Within r2SCAN+rVV10, Ba$_{4}$HfP$_{4}$ (space group P-43n) is found to have a volume of 32.8 Å³ per atom.
BiAuSe$_{2}$ (space group R-3m) was studied in r2SCAN+rVV10, where its volume equals 31.6 Å³ per atom.
Within r²SCAN, YNi2Sn2 (space group I4/mmm) is found to have a volume of 19.6 Å³ per atom.
Within r2SCAN+U, Rb$_{2}$NaCu$_{2}$F$_{7}$ (space group I4/mmm) is found to have a volume of 14.8 Å³ per atom.